DFT results

SbPo [Fm-3m] was studied in PBEsol, where its ω_log equals 7.9 meV, its defect-free London length λ_L equals 24 nm, its ξ_clean equals 412 nm, its superconducting gap variation over the Fermi surface equals 42 % and its λ × mean-squared phonon energy equals 62 meV².
Within PBEsol, ThRhH6 [F-43m] is found to have an ω_log of 41.6 meV and a λ × mean-squared phonon energy of 3105 meV².
1T-iridium ditelluride was studied in PBEsol, where its ω_log equals 9.9 meV, its defect-free London length λ_L equals 51 nm, its ξ_clean equals 132 nm, its superconducting gap variation over the Fermi surface equals 37 % and its λ × mean-squared phonon energy equals 124 meV².
Within PBEsol, CaYPd2 [Fm-3m] is found to have an ω_log of 10.0 meV and a λ × mean-squared phonon energy of 37 meV².
Within PBEsol, ThSbAs [I4/mmm] is found to have an ω_log of 12.8 meV and a λ × mean-squared phonon energy of 50 meV².
Within PBEsol, SrAu4Tl [F-43m] is found to have an ω_log of 5.5 meV, a defect-free London length λ_L of 60 nm, a ξ_clean of 80 nm, a superconducting gap variation over the Fermi surface of 33 % and a λ × mean-squared phonon energy of 52 meV².
A15 Mo3Ge was studied in PBEsol, where its ω_log equals 22.8 meV, its defect-free London length λ_L equals 42 nm, its ξ_clean equals 552 nm, its superconducting gap variation over the Fermi surface equals 38 % and its λ × mean-squared phonon energy equals 268 meV².
Within PBEsol, KIr2As2 [I4/mmm] is found to have an ω_log of 12.5 meV and a λ × mean-squared phonon energy of 80 meV².
Th2PoTe [P4/mmm] was studied in PBEsol, where its ω_log equals 11.5 meV and its λ × mean-squared phonon energy equals 16 meV².
Ti6C2O [P-31m] was studied in PBEsol, where its ω_log equals 24.7 meV, its defect-free London length λ_L equals 104 nm, its ξ_clean equals 28 nm, its superconducting gap variation over the Fermi surface equals 24 % and its λ × mean-squared phonon energy equals 675 meV².
Sc2ZrP2H2 [R-3m] was studied in PBEsol, where its ω_log equals 26.9 meV and its λ × mean-squared phonon energy equals 358 meV².
PdPt4PbGe [P4/mmm] was studied in PBEsol, where its ω_log equals 9.4 meV and its λ × mean-squared phonon energy equals 16 meV².